DFT results

* Ga2SnGeSe2 in Cm, No. 8: MS-PBEl (remark: doubtful: it includes the strain energy of another functional's geometry) excess enthalpy over a mechanical mixture of R-3m GaGeSe and R-3m GaSnSe 3.149 meV per atom